First-principles data

formula & case & functional & remark & result \\
\hline
amorphous In-Ga oxide (In:Ga = 1:1) & In atom (bonded to 6 O; 3.39 Å from the defect) at interstitial H (charge -1; as a hydroxyl; nearest metals Ga at 2.4 Å, In at 2.6 Å, Ga at 2.9 Å, Ga at 3.0 Å and Ga at 3.1 Å) & r2SCAN meta-GGA & not checked against measurements; a learned potential made the glass; metals trap two of the electrons, and in HSE06 such forms are almost never as stable as charge +1; includes a lasting rearrangement of the glass; without the cell's charged background, about 0.2 eV higher per unit of positive charge; with the core hole its sign may differ & In 1s XPS binding energy shift (initial-state approximation) referenced to the mean of all In sites in the defect-free film -0.31 eV; initial-state chemical shift of the In 1s XPS binding energy from the same atom's defect-free value -0.03 eV \\
amorphous SiO$_{2}$ surface at a coverage of 4.1 OH per nm² & C atom (in C3H7Cl2Si; bonded to 3 H and C) of the adsorbed product of the step O-H* + Si(nPr)Cl3 → O-Si(nPr)Cl2* + HCl, adsorbed at a surface density of 0.69 × 10¹⁴ per cm² & HSE06 ΔSCF on r²SCAN+rVV10 geometries & not checked against measurements; one small patch, and a learned potential made the glass; the surface is metastable, as it has a lower form; the product may have lower forms & core-level C 1s binding-energy shift (relative to C bonded to 3 H and C in gaseous Si(nPr)Cl3) -0.71 eV \\
interstitial C at the coincidence interface of RuAl(110) with Ti(0001) & one solute atom per 1.26 nm², matched at 10:18 surface cells, rotated by 5.3°, Ti strained by -2.2% and -4.2% & r2SCAN meta-GGA & not checked against measurements; an idealized interface, with no sites tried inside the Ti & E$_{seg}$,min (bulk interstitial reference in RuAl, negative = bound) -1.59 eV \\
V_O in amorphous Ga-Zn-O (Ga:Zn = 1:2 at. ratio) & E$_{F}$ at CBM, ½O$_{2}$ as reference state, 156-atom structure no. 4 & r2SCAN meta-GGA & a learned potential made the glass; not checked against measurements & formation energy of the most stable site plus percolation barrier for migration, charge +2 4.48 eV \\
solid Ga(dmae)2Cl & molecular crystal, space group Pna21, 4 formula units per primitive cell, an ordered model of a disordered crystal & rev-vdW-DF2 & - & density 1.542 g/cm3; smallest of the lattice parameters a, b and c 9.285 Å; length of the second-longest crystallographic axis 10.631 Å; lattice constant along the longest cell axis 12.285 Å; lowest non-acoustic phonon frequency at the Gamma point 25 cm⁻¹ \\
[CuBr(H$_{2}$O)$_{4}$]⁺ dissolved in water & square pyramidal, doublet & ωB97M-V/SMD//B3LYP-D4 with no outer waters & - & intrinsic atomic orbital (IAO) charge of the Cu atom 1.37 e; partial charge of the coordinated bromine atom in the intrinsic atomic orbital basis -0.71 e; average net charge per water ligand from IAO population analysis 0.08 e; highest IAO charge on any H atom 0.444 e; spin population at the Cu center 0.73 \\
gaseous propane (C3H8) & C atom (bonded to 3 H and C; one of 2 alike), molecule in isolation & r²SCAN on r²SCAN+rVV10 geometries & - & ground-state QTAIM charge of C 0.05 e; atoms-in-molecules (AIM) charge on C with the core vacancy present and its charge counted -1.12 e \\
hydroxyl-covered monoclinic HfO$_{2}$(-111) with OH densities of 2.3 nm⁻² (terminal) and 2.3 nm⁻² (bridging) & C atom (bonded to 3 H and O) of intact adsorbed MeOH, adsorbed at a surface density of 0.76 × 10¹⁴ per cm² & r²SCAN+rVV10 & - & C–H bond length 1.09 Å; C–O bond length 1.43 Å; vertical offset Δz from the highest non-H atom of the pre-adsorption surface 1.3 Å \\
the reaction RuCp2* + O* → Ru(cyclo[CCHCHCHCH])(Cp)* + OH* on Ru(10-11) & - & harmonic transition-state theory on RPBE//rev-vdW-DF2 & - & log10 k$_{fwd}$ (s⁻¹ per site, unit coverages) at 200 °C 1.0; log10 k$_{fwd}$ (s⁻¹ per site, unit coverages) at 300 °C 3.0; log10 k$_{fwd}$ (s⁻¹ per site, unit coverages) at 400 °C 4.5; 300 °C reverse rate constant per site at unit coverages, log10(k/s⁻¹) -11.4 \\
β-Si$_{3}$N$_{4}$(0001) with a mixed termination of 6.0 NH$_{2}$ nm⁻² and 6.0 NH nm⁻² & etch step (*N)2(*NH)Si(SH) + H2O(g) → (*N)2Si(OH)(SH)···*NH2 (H2O adding across the Si-N back bond (to *NH)), in-plane cell area of 1.50 nm² & r²SCAN+rVV10 & - & Si-O distance at the transition state (a bond that the reaction forms) 1.93 Å; N-H distance at the transition state (a bond that the reaction forms) 1.26 Å; scissile O–H bond length in the transition structure 1.19 Å; TS imag. freq. (lower limit) 1028 cm⁻¹ \\
removal of one neutral fluorine atom from gaseous CoF$_{2}$(OH)⁻ to leave CoF(OH)⁻ & - & ωB97M-V//ωB97X-D3(BJ) & not checked against measurements & dissociation energy D_0 4.81 eV \\
180° domain wall on the (10-10) plane in wurtzite Ga$_{0.917}$In$_{0.083}$N & IDB* zigzag inversion boundary, a single random decoration of 216 lattice sites & r²SCAN+rVV10 & - & single-domain lattice constant a 3.206 Å; c (single domain) 5.219 Å \\
Al$_{2}$O$_{3}$ on the cation-terminated (001) face of In$_{0.5}$Ga$_{0.5}$As & O atom (bonded to 2 Al at 1.73 to 1.82 Å with an angle of 134°; 2.7 Å into the amorphous Al2O3 from the interface) in a stack & HSE06 hybrid DFT & one small model of the interface; the alloy is an ordered stand-in & oxygen partial atomic charge (IAO scheme, ground state) -0.93 e \\
complex of one oxygen vacancy and 2 fluorine atoms near the a-HfO$_{2}$/a-SiO$_{2}$ interface & 0.3 angstroms inside the HfO$_{2}$ (amorphous) from interface 1 & HSE06 hybrid DFT & one site in one model; not checked against measurements & binding energy relative to 2 separated F interstitials 4.8 Å deep in amorphous SiO$_{2}$ (positive for binding), with the Fermi level at the a-HfO$_{2}$ CBM 0.77 eV \\
the gas-phase dissociation AsO2Br → AsO2 + Br & - & ωB97M-V//ωB97X-D3(BJ) & not checked against measurements & BDE(0 K) 1.98 eV \\
Chevrel-phase Mo$_{6}$YSe$_{8}$ & cell and coordinates from the r²SCAN meta-GGA & DFT (PBEsol) & - & (ρ₀λ)_a, constant mean free path 103 ×10⁻¹⁶ Ω m²; product of bulk resistivity and electron mean free path for current along c, with constant mean free path 25.5 ×10⁻¹⁶ Ω m²; ρλ (constant λ, from direction-averaged σ) 51.2 ×10⁻¹⁶ Ω m² \\